Computed values

crystal & space group & method & bulk modulus [GPa] \\
\hline
Hf5Ga4 intermetallic & P6_3/mcm & DFT (PBEsol) & 125 \\